Formula & Space group & Case & Method & Remark & Result \\
\hline
Rb2Mn3O4 & P-1 & point defect Zn_Mn (site 2 of 2), 1 of 12 replaced & HSE06 & not the ground state & substitutional energy 0.55 eV \\
Mg2Al2S2Se3 & - & neutral Se vacancy (3-fold site) in a sheet, 36-atom cell & r2SCAN & - & electron affinity (EA) 4.43 eV \\
LaMnRuP2 & I-4m2 & point defect P_i⁰, 25-atom supercell, referenced to the pure elements & PBEsol & - & E_f 2.55 eV \\
Rh2Pt & Pnma & neutral Rh-on-Pt antisite, 24-atom cell & BEEF-vdW & - & density of states N(E) averaged over approximately EF ± 0.4 eV 1.601 states/eV per atom \\
AgZn4 (110) surface & I4/m & film thickness 4.3 Å & r2SCAN+D3(BJ)-ATM & doubtful & density of states N(E) averaged over approximately EF ± 0.2 eV 0.374 states/eV per atom \\
Ga5N2As3 & C2 & point defect O_i⁰, simulation box of 30 atoms & PBEsol & doubtful: the average over energy may be far from the value at the Fermi level itself, and can even change the other way & density of states N(E) averaged over approximately EF ± 0.4 eV 0.028 states/eV per atom \\
Sc3RuPd2 & P4/mmm & neutral Sc-on-Ru antisite, 24-atom cell & MS0 & - & density of states N(E) averaged over approximately EF ± 0.4 eV 0.612 states/eV per atom \\
Hf2Ni4ZnGa & - & (10-10)-cut slab, roughly 10 Å in thickness, outermost Ni sites occupied by Co & PBEsol & - & WF 4.07 eV \\
Mg3Ir2PdIn3 (10-10) surface & P-62m & film thickness 6.6 Å & r2SCAN+SOC & - & density of states N(E) averaged over approximately EF ± 0.2 eV 0.463 states/eV per atom \\
AlB2-type YB2 & - & point defect Cr_Y, 1 of 8 replaced & LDA & - & density of states N(E) averaged over approximately EF ± 0.4 eV 0.311 states/eV per atom; spin polarization near the Fermi level -7.92 %; net spin magnetisation per cell 0.884 μB; maximum local spin moment 1.277 μB \\
Ti2NbAl9 & I4/mmm & - & PBEsol & doubtful: it relaxed to a cell whose proportions differ from the given one's by over 8% & density of states N(E) averaged over approximately EF ± 0.4 eV 0.358 states/eV per atom \\
rocksalt ZnO & - & point defect Sn_Zn, 1 of 27 replaced & LDA & doubtful: it includes the strain energy of another functional's geometry & substitutional energy 2.07 eV \\
Mg2YAs2 (10-11) surface & P-3m1 & film thickness 13.1 Å & optB88-vdW & doubtful: it includes the strain energy of another functional's geometry & specific surface energy 0.74 J/m² \\
Mg2HfO4 & C2/m & (110) surface, 12.6 Å film & LAK & - & theoretical band-gap energy 3.52 eV \\
Sc2Hf3NbN6 & C2/m & - & HSE12s & - & density of states N(E) averaged over approximately EF ± 0.4 eV 0.210 states/eV per atom \\
Mg2CdSe2Te & Cmc21 & (100) surface, 19.6 Å film & PBEsol & - & ionization potential 5.89 eV \\
LaInO & P4/nmm & - & BLYP & doubtful & density of states N(E) averaged over approximately EF ± 0.2 eV 0.499 states/eV per atom \\
RbK3Cl8 & P1 & - & PBEsol & - & E_mix (ref. KCl2 and RbCl2, both C2/m) 2.474 meV/atom \\
BaPt2In & P63/mmc & - & optB88-vdW & doubtful: it includes the strain energy of another functional's geometry & formation energy from the elements -0.70 eV/atom \\
MgY2GeO6 (11-20) surface & R-3 & film thickness 8.1 Å & HSE06 & - & ionization potential 7.26 eV \\
FeCo8 (100) surface & I4/mmm & film thickness 7.4 Å & HSE06 & doubtful: it includes the strain energy of another functional's geometry & specific surface energy 2.47 J/m² \\
Rb2CoI4 & P21/m & point defect I_i⁰, simulation box of 28 atoms & r2SCAN+rVV10 & - & net spin magnetisation per cell 11 μB; maximum local spin moment 2.487 μB \\
Ta3NbW8 & Cm & - & PBEsol & - & formation energy from the elements -0.10 eV/atom \\
ZrWN2 & P-6m2 & point defect W_Zr⁰, 32-atom supercell, referenced to the pure elements & MACE-MPA-0 (machine-learned potential) & - & E_f 2.59 eV \\
Cu2HgGeSTe3 & Cm & (010) surface, 4.2 Å film & HSE06 & - & theoretical band-gap energy 1.53 eV \\
InAl3B4As8 & Cm & - & r2SCAN & - & density of states N(E) averaged over approximately EF ± 0.4 eV 0.056 states/eV per atom \\
Y2AgSn & P4/mmm & point defect Au_Ag, 1 of 8 replaced & r2SCAN & - & density of states N(E) averaged over approximately EF ± 0.4 eV 0.715 states/eV per atom \\
K2NaGaI4 & P2/m & - & optB88-vdW & - & theoretical largest energy gap near the Fermi level 3.168 eV; theoretical highest occupied to lowest unoccupied eigenvalue gap 3.168 eV \\
Ir5Rh & Amm2 & point defect Pd_Rh, 1 of 6 replaced & PBEsol & - & substitutional energy 0.44 eV \\
HfSbS4 & - & point defect P_S (next to 2 Hf and 1 Sb) in a sheet, 1 of 24 replaced & r2SCAN+SOC & doubtful: it includes the strain energy of another functional's geometry & substitutional energy 2.22 eV \\
Y3ZnGa2 & P-3m1 & point defect Vac_Y⁰ (next to 5 Ga and 3 Zn), simulation box of 36 atoms & r2SCAN+rVV10 & - & density of states N(E) averaged over approximately EF ± 0.4 eV 0.569 states/eV per atom \\
Sc6Ag5Sn & Immm & - & MACE-MPA-0 (machine-learned potential) & - & Hill-averaged shear modulus GH 27.84 GPa; Hill Young's modulus EH 73.47 GPa; Hill-averaged Poisson ratio 0.319; longitudinal wave speed cL in a polycrystal 4.111 km s⁻¹; polycrystalline shear wave velocity 2.118 km s⁻¹; Debye temperature from elastic wave velocities 257.2 K \\